Simulation summary

## MnAuAl₂ intermetallic in P4/mmm, No. 123
r2SCAN results
mean Bader charge (Mn): 0.14 e
mean Bader charge (Au): -2.47 e
mean Bader charge (Al): 1.17 e

## Pb2PdBr6 in P21/c
r2SCAN+rVV10 results
mean Bader charge (Pb): 1.24 e
mean Bader charge (Pd): 0.47 e
mean Bader charge (Br): -0.49 e

## LaMg₂Pd₂Sn₂ intermetallic in R3̄m, No. 166
r2SCAN results
mean Bader charge (La): 1.50 e
mean Bader charge (Mg): 1.55 e
mean Bader charge (Pd): -1.36 e
mean Bader charge (Sn): -0.93 e

## thallium bismuth cadmium fluoride (TlBiCdF₆) in P3̄1c, No. 163
r2SCAN results
mean Bader charge (Tl): 0.91 e
mean Bader charge (Bi): 2.23 e
mean Bader charge (Cd): 1.50 e
mean Bader charge (F): -0.77 e